Relaxed structures from a DFT study of the reaction Al(CH3)2Cl* → Al(CH3)2* + Cl* on Al-terminated RuAl(100) precovered with 6.5 CH3 per nm²

They can include metastable forms and reference structures, such as a clean host or a free molecule. Learned potentials proposed many of the starting structures, and made any amorphous part.

A slab (Al48C7H21Ru36), relaxed in rev-vdW-DF2 with the first 48 atoms held:
112
Lattice="10.7907 0 0 -4.1503 9.9606 0 0 0 27.5" pbc="T T F"
Al 0 0 6
Al 4.15 0.83 6
Al 8.3 1.66 6
Al 1.66 2.49 6
Al 5.81 3.32 6
Al -0.83 4.15 6
Al 3.32 4.98 6
Al 7.471 5.81 6
Al 0.83 6.64 6
Al 4.98 7.471 6
Al -1.66 8.3 6
Al 2.49 9.131 6
Ru 2.075 0.415 7.496
Ru 6.225 1.245 7.496
Ru -0.415 2.075 7.496
Ru 3.735 2.905 7.496
Ru 7.886 3.735 7.496
Ru 1.245 4.565 7.496
Ru 5.395 5.395 7.496
Ru -1.245 6.225 7.496
Ru 2.905 7.056 7.496
Ru 7.055 7.886 7.496
Ru 0.415 8.716 7.496
Ru 4.565 9.546 7.496
Al 0 0 8.993
Al 4.15 0.83 8.993
Al 8.3 1.66 8.993
Al 1.66 2.49 8.993
Al 5.81 3.32 8.993
Al -0.83 4.15 8.993
Al 3.32 4.98 8.993
Al 7.471 5.81 8.993
Al 0.83 6.64 8.993
Al 4.98 7.471 8.993
Al -1.66 8.3 8.993
Al 2.49 9.131 8.993
Ru 2.075 0.415 10.489
Ru 6.225 1.245 10.489
Ru -0.415 2.075 10.489
Ru 3.735 2.905 10.489
Ru 7.886 3.735 10.489
Ru 1.245 4.565 10.489
Ru 5.395 5.395 10.489
Ru -1.245 6.225 10.489
Ru 2.905 7.056 10.489
Ru 7.055 7.886 10.489
Ru 0.415 8.716 10.489
Ru 4.565 9.546 10.489
Al 0.004 0.012 11.994
Al 4.155 0.822 11.958
Al 8.319 1.673 12.025
Al 1.644 2.485 11.995
Al 5.833 3.346 11.996
Al -0.849 4.117 12.014
Al 3.323 4.984 11.962
Al 7.478 5.803 12.003
Al 0.817 6.623 11.961
Al 4.972 7.469 11.98
Al -1.677 8.29 11.974
Al 2.504 9.16 11.965
Ru 2.055 0.433 13.507
Ru 6.241 1.305 13.513
Ru 3.754 2.909 13.46
Ru 1.216 4.519 13.519
Ru 5.438 5.422 13.533
Ru -1.258 6.179 13.516
Ru 2.901 7.071 13.462
Ru 6.988 7.885 13.523
Ru 0.417 8.705 13.491
Ru 4.62 9.543 13.532
Ru -0.408 2.054 13.59
Ru 7.875 3.738 13.596
Al 4.153 0.839 14.733
Al 3.323 4.981 14.707
Al 0.833 6.61 14.749
Al -1.691 8.29 14.723
Al 2.512 9.166 14.726
Al 8.293 1.633 15.098
Al 1.716 2.491 15.071
Al 5.787 3.373 15.096
Al -0.841 4.103 15.108
Al 7.492 5.852 15.093
Al 4.903 7.441 15.082
Al -4.113 9.954 15.106
C 8.002 1.254 17.044
C 2.226 2.553 17.012
C 7.72 6.337 17.023
C 4.397 7.26 17.023
C 5.618 3.467 17.084
C -0.733 4.095 17.102
H 3.664 6.436 17.132
C -3.914 9.872 17.095
H 6.925 1.113 17.233
H 3.054 1.849 17.212
H 7.263 7.317 17.213
H 8.515 0.327 17.334
H 2.603 3.553 17.291
H -1.997 6.427 17.257
H 5.002 4.328 17.393
H 3.888 8.165 17.399
H -2.866 9.676 17.382
H 5.156 2.567 17.518
H -0.35 3.133 17.464
H -0.054 4.879 17.483
H -0.055 0.861 17.565
H 6.601 3.584 17.562
H -1.713 4.25 17.57
H 6.257 9.088 17.553
H 8.348 2.042 17.729
H 1.428 2.303 17.72
H 7.287 5.629 17.746
H 5.223 7.038 17.713
